DFT results

IGZO [P2/m], oxygen–indium divacancy (V_{O}–V_{In}), In and O sites in an ordered cation arrangement, the In site with 6 O neighbours (mean distance 2.19 Å), the O site with 3 In + 1 Zn (mean distance 2.12 Å), net moment of 2 μB in charge state +1 and 1 μB in charge state 0 / HSE06 + one-dimensional multiphonon theory (remark: one charge is never the lowest (negative U); the carrier changes its orbital on the way; such values missed their lab check badly, and real capture can be far faster) / hole capture cross section by direct multiphonon emission at 300 K for the defect in charge state 0 3.7e-17 cm² / hole capture cross section by direct multiphonon emission at 150 K for the defect in charge state 0 5.4e-18 cm² / hole capture cross section by direct multiphonon emission at 450 K for the defect in charge state 0 8.8e-17 cm² / hole capture coefficient C_p at 300 K by direct multiphonon capture, initial charge state 0 3e-10 cm³/s / thermal activation energy of σ_p near 300 K, hole capture by the defect in charge state 0 0.06 eV